Simulation summary

LuY₂Cu [#123] by SevenNet-0 (machine-learned potential) => C44 11.26 GPa, Poisson's ratio (Hill) 0.392, longitudinal acoustic velocity (polycrystalline average) 3.332 km s⁻¹, polycrystalline shear wave velocity 1.405 km s⁻¹, θ_D from elastic constants 158.6 K
TaS₂H [#160] by MACE-MPA-0+D3(BJ) (machine-learned potential) => C44 8.03 GPa, Poisson's ratio (Hill) 0.248
KLi2P [R-3m] by PET-OMAD-S+D3(BJ) (machine-learned potential) => C44 11.84 GPa, Poisson's ratio (Hill) 0.161, longitudinal acoustic velocity (polycrystalline average) 5.559 km s⁻¹, polycrystalline shear wave velocity 3.533 km s⁻¹, θ_D from elastic constants 426.4 K
NaGeSb [R3m] by GGA-PBEsol => C44 11.31 GPa, Poisson's ratio (Hill) 0.263, longitudinal acoustic velocity (polycrystalline average) 3.459 km s⁻¹, polycrystalline shear wave velocity 1.960 km s⁻¹, θ_D from elastic constants 215.0 K
ScPtCu [#107] by PET-OMat-S (machine-learned potential) => C44 44.31 GPa, Poisson's ratio (Hill) 0.362
FrAgCuPo₂ [#119] by PET-MAD-S 1.6 (machine-learned potential) (remark: doubtful: it relaxed to a cell whose proportions differ from the given one's by over 8%) => C44 17.80 GPa, Poisson's ratio (Hill) 0.273, longitudinal acoustic velocity (polycrystalline average) 2.403 km s⁻¹, polycrystalline shear wave velocity 1.343 km s⁻¹, θ_D from elastic constants 138.8 K
ordered GeS₀.₂Te₀.₈ [#166] by GGA-PBEsol => C44 68.13 GPa, Poisson's ratio (Hill) 0.190, longitudinal acoustic velocity (polycrystalline average) 4.396 km s⁻¹, polycrystalline shear wave velocity 2.719 km s⁻¹, θ_D from elastic constants 308.4 K
Hf4Cr [I4/m] by MACE-MPA-0 (machine-learned potential) => C44 34.13 GPa, Poisson's ratio (Hill) 0.389, longitudinal acoustic velocity (polycrystalline average) 3.279 km s⁻¹, polycrystalline shear wave velocity 1.396 km s⁻¹, θ_D from elastic constants 172.6 K
YMo₂Si₂C [#123] by SevenNet-l3i5 (machine-learned potential) => C44 45.16 GPa, Poisson's ratio (Hill) 0.347, longitudinal acoustic velocity (polycrystalline average) 6.619 km s⁻¹, polycrystalline shear wave velocity 3.206 km s⁻¹, θ_D from elastic constants 429.4 K
KSrSb [P4/nmm] by PET-OMat-S (machine-learned potential) => C44 2.68 GPa, Poisson's ratio (Hill) 0.335, longitudinal acoustic velocity (polycrystalline average) 2.729 km s⁻¹, polycrystalline shear wave velocity 1.359 km s⁻¹, θ_D from elastic constants 128.1 K
Cs₂NaP [#194] by SevenNet-l3i5 (machine-learned potential) => C44 9.75 GPa, max. Γ phonon freq. (computed cell) 180.1 1/cm, Poisson's ratio (Hill) 0.258, longitudinal acoustic velocity (polycrystalline average) 2.868 km s⁻¹, polycrystalline shear wave velocity 1.637 km s⁻¹, θ_D from elastic constants 160.0 K
Rb2Mg2AsSb [P4mm] by PET-MAD-S 1.6 (machine-learned potential) => C44 12.44 GPa, Poisson's ratio (Hill) 0.217, longitudinal acoustic velocity (polycrystalline average) 3.560 km s⁻¹, polycrystalline shear wave velocity 2.140 km s⁻¹, θ_D from elastic constants 224.0 K
La₂LiZnSi₂ [#187] by PET-OMAD-S (machine-learned potential) => C44 41.71 GPa, Poisson's ratio (Hill) 0.260, longitudinal acoustic velocity (polycrystalline average) 4.676 km s⁻¹, polycrystalline shear wave velocity 2.664 km s⁻¹, θ_D from elastic constants 317.1 K
NaBaTeF [#129] by PET-MAD-S 1.6 (machine-learned potential) => C44 20.56 GPa, Poisson's ratio (Hill) 0.271, longitudinal acoustic velocity (polycrystalline average) 3.467 km s⁻¹, polycrystalline shear wave velocity 1.943 km s⁻¹, θ_D from elastic constants 213.2 K
BaSn2N2 [R-3m] by SevenNet-l3i5+D3(BJ) (machine-learned potential) => C44 6.22 GPa, Poisson's ratio (Hill) 0.385
CdInAsS [#160] by GGA-PBEsol => C44 18.81 GPa, Poisson's ratio (Hill) 0.332, longitudinal acoustic velocity (polycrystalline average) 4.090 km s⁻¹, polycrystalline shear wave velocity 2.053 km s⁻¹, θ_D from elastic constants 229.9 K